Simulation summary

Crystal & Case & Theory & Result \\
\hline
gaseous InCl3(PMe3) & name: trichloro(trimethylphosphine)indium & ωB97M-V//ωB97X-D3(BJ) & proportion of In 5s character in the extra electron's orbital in the optimised anion structure 42 %; proportion of Cl 3p character in the extra electron's orbital in the optimised anion structure 33 %; proportion of In 5p character in the extra electron's orbital in the optimised anion structure 18 %; contribution from outside the free atoms' occupied shells to the extra electron's orbital in the optimised anion 4 %; excess-electron orbital RMS radius (optimised anion) 2.3 Å \\
gaseous InPhCl2 & name: dichloro(phenyl)indium & ωB97M-V//ωB97X-D3(BJ) & proportion of In 5s character in the extra electron's orbital in the optimised anion structure 32 %; proportion of In 5p character in the extra electron's orbital in the optimised anion structure 31 %; proportion of Cl 3p character in the extra electron's orbital in the optimised anion structure 16 %; proportion of C 2p character in the extra electron's orbital in the optimised anion structure 10 %; contribution from outside the free atoms' occupied shells to the extra electron's orbital in the optimised anion 7 %; excess-electron orbital RMS radius (optimised anion) 2.2 Å \\
gaseous InCl2(OMe) & name: dichloro(methoxo)indium & ωB97M-V//ωB97X-D3(BJ) & proportion of In 5s character in the extra electron's orbital in the optimised anion structure 38 %; proportion of In 5p character in the extra electron's orbital in the optimised anion structure 26 %; proportion of Cl 3p character in the extra electron's orbital in the optimised anion structure 21 %; proportion of O 2p character in the extra electron's orbital in the optimised anion structure 6 %; contribution from outside the free atoms' occupied shells to the extra electron's orbital in the optimised anion 7 %; excess-electron orbital RMS radius (optimised anion) 2.1 Å \\
gaseous In(CF3)2 & name: bis(trifluoromethyl)indium & ωB97M-V//ωB97X-D3(BJ) & proportion of In 5s character in the extra electron's orbital in the optimised anion structure 37 %; proportion of In 5p character in the extra electron's orbital in the optimised anion structure 32 %; proportion of C 2p character in the extra electron's orbital in the optimised anion structure 10 %; proportion of F 2p character in the extra electron's orbital in the optimised anion structure 8 %; proportion of C 2s character in the extra electron's orbital in the optimised anion structure 8 %; contribution from outside the free atoms' occupied shells to the extra electron's orbital in the optimised anion 5 % \\
gaseous InMeF & name: fluoro(methyl)indium & ωB97M-V//ωB97X-D3(BJ) & proportion of In 5s character in the extra electron's orbital in the optimised anion structure 34 %; proportion of In 5p character in the extra electron's orbital in the optimised anion structure 25 %; proportion of C 2p character in the extra electron's orbital in the optimised anion structure 25 %; proportion of C 2s character in the extra electron's orbital in the optimised anion structure 4 %; proportion of F 2p character in the extra electron's orbital in the optimised anion structure 4 %; contribution from outside the free atoms' occupied shells to the extra electron's orbital in the optimised anion 6 % \\
gaseous InCl2(StBu) & name: (tert-butanethiolato)dichloroindium & ωB97M-V//ωB97X-D3(BJ) & proportion of In 5s character in the extra electron's orbital in the optimised anion structure 32 %; proportion of In 5p character in the extra electron's orbital in the optimised anion structure 29 %; proportion of Cl 3p character in the extra electron's orbital in the optimised anion structure 17 %; proportion of S 3p character in the extra electron's orbital in the optimised anion structure 12 %; contribution from outside the free atoms' occupied shells to the extra electron's orbital in the optimised anion 6 %; excess-electron orbital RMS radius (optimised anion) 2.2 Å \\
gaseous InClI2 & name: chlorodiiodoindium & ωB97M-V//ωB97X-D3(BJ) & proportion of In 5s character in the extra electron's orbital in the optimised anion structure 35 %; proportion of I 5p character in the extra electron's orbital in the optimised anion structure 30 %; proportion of In 5p character in the extra electron's orbital in the optimised anion structure 20 %; proportion of Cl 3p character in the extra electron's orbital in the optimised anion structure 9 %; contribution from outside the free atoms' occupied shells to the extra electron's orbital in the optimised anion 6 %; excess-electron orbital RMS radius (optimised anion) 2.4 Å \\